First-principles data

With LAK on r2SCAN geometries, we obtain for an In atom (bonded to 5 O at 2.02 to 2.22 Å) in a-InGaZnO (In:Ga:Zn = 4:1:1) (quenched structure 5, no defects) (remark: such values missed their lab check, which had only other elements; a learned potential made the glass) a quadrupole coupling C_Q of ¹¹⁵In of 151 MHz. With LAK on r2SCAN geometries, we obtain for an In atom (bonded to 5 O; 3.07 Å from the defect) at an O vacancy with one H 2.1 Å away (charge -1; as H on metal; the missing O was bonded to 2 Ga and 1 Zn; the metals nearest to the vacant site are Ga at 1.4 Å, Ga at 1.4 Å, Zn at 2.1 Å, In at 3.1 Å and Zn at 3.1 Å) in a-InGaZnO (In:Ga:Zn = 1:1:2) (remark: such values missed their lab check, which had only other elements; a learned potential made the glass; metals trap two of the electrons, and in HSE06 such forms are almost never as stable as charge +1) a quadrupole coupling C_Q of ¹¹⁵In of -318 MHz. Calculations on an In atom (neighbours O at 2.05, 2.07, 2.08 and 2.13 Å; nearest metal In at 3.19 Å; 2.28 Å from the defect) at an O vacancy (charge +2; the missing O was bonded to 4 In; nearest metals In at 2.3 Å, In at 2.5 Å, In at 2.5 Å, In at 3.1 Å and In at 3.6 Å) in amorphous In-Ga-Zn oxide (In:Ga:Zn = 10:1:1) with LAK on r2SCAN geometries (remark: such values missed their lab check, which had only other elements; a learned potential made the glass; the sign means little, as η is near 1) yield a quadrupole coupling C_Q of ¹¹⁵In of 291 MHz and a field-gradient asymmetry η of 0.97. With LAK on r2SCAN geometries, we obtain for an In atom (bonded to 5 O at 2.05 to 2.28 Å) in amorphous In-Zn oxide (In:Zn = 5:1) (defect-free, quenched sample 5) (remark: such values missed their lab check, which had only other elements; a learned potential made the glass) a quadrupole coupling C_Q of ¹¹⁵In of -310 MHz. Calculations on an In atom (bonded to 5 O; 3.93 Å from the defect) at interstitial H (charge -1; as H on metal; nearest metals Zn at 1.7 Å, In at 1.9 Å, Zn at 2.2 Å, Zn at 3.3 Å and Zn at 3.3 Å) in a-InGaZnO (In:Ga:Zn = 5:1:6) with HSE06 on r2SCAN geometries (remark: such values missed their lab check, which had only other elements; a learned potential made the glass; usually not the lowest form at this charge) yield a quadrupole coupling C_Q of ¹¹⁵In of 218 MHz. Calculations on an In atom (bonded to 6 O at 2.07 to 2.38 Å) (the lower in coupling of 2 such) in In-Zn-O in the amorphous phase (In:Zn at. ratio 2:1) (quenched structure 7, no defects) with r2SCAN with semicore states (remark: such values missed their lab check, which had only other elements; a learned potential made the glass) yield a quadrupole coupling C_Q of ¹¹⁵In of -240 MHz. With LAK on r2SCAN geometries, we obtain for an In atom (bonded to 6 O at 2.04 to 2.38 Å) in a-InGaZnO (In:Ga:Zn = 2:3:1) (quenched structure 7, no defects) (remark: such values missed their lab check, which had only other elements; a learned potential made the glass) a quadrupole coupling C_Q of ¹¹⁵In of -101 MHz. Calculations on an In atom (bonded to 6 O at 2.08 to 2.65 Å) in In-Ga-O in the amorphous phase (In:Ga at. ratio 1:5) (quenched structure 3, no defects) with LAK on r2SCAN geometries (remark: such values missed their lab check, which had only other elements; a learned potential made the glass) yield a quadrupole coupling C_Q of ¹¹⁵In of -244 MHz. With HSE06 on r2SCAN geometries, we obtain for an In atom (bonded to 5 O; 3.75 Å from the defect) at an O vacancy holding two H (charge 0; as two H on metals; the missing O was bonded to 2 In and 2 Ga; nearest metals Ga at 1.8 Å, In at 2.3 Å, Ga at 2.5 Å, In at 2.6 Å and Ga at 3.5 Å) in amorphous In-Ga oxide (In:Ga = 3:1) (remark: such values missed their lab check, which had only other elements; a learned potential made the glass) a quadrupole coupling C_Q of ¹¹⁵In of -265 MHz. Calculations on an In atom (neighbours O at 2.11, 2.11, 2.12, 2.18 and 2.19 Å; nearest metal In at 3.24 Å; 2.35 Å from the defect) at an O vacancy (charge +2; the missing O was bonded to 3 In; nearest metals In at 2.2 Å, In at 2.3 Å, In at 2.4 Å, In at 3.1 Å and In at 3.2 Å) in amorphous In₂O₃ with LAK on r2SCAN geometries (remark: such values missed their lab check, which had only other elements; a learned potential made the glass) yield a quadrupole coupling C_Q of ¹¹⁵In of 209 MHz and a field-gradient asymmetry η of 0.59. With r2SCAN with semicore states, we obtain for an In atom (bonded to 5 O at 2.06 to 2.53 Å) in In-Zn-O in the amorphous phase (In:Zn at. ratio 1:2) (quenched structure 7, no defects) (remark: such values missed their lab check, which had only other elements; a learned potential made the glass; the sign means little, as η is near 1) a quadrupole coupling C_Q of ¹¹⁵In of 218 MHz. With HSE06 on r2SCAN geometries, we obtain for an In atom (bonded to 5 O; 3.74 Å from the defect) at an O vacancy with one H 3.4 Å away (charge -1; as H on metal; the missing O was bonded to 3 In and 1 Ga; the metals nearest to the vacant site are In at 1.5 Å, In at 2.0 Å, Ga at 2.2 Å, In at 3.3 Å and Ga at 3.6 Å) in amorphous In-Ga oxide (In:Ga = 1:1) (remark: such values missed their lab check, which had only other elements; a learned potential made the glass; metals trap two of the electrons, and in HSE06 such forms are almost never as stable as charge +1) a quadrupole coupling C_Q of ¹¹⁵In of 144 MHz.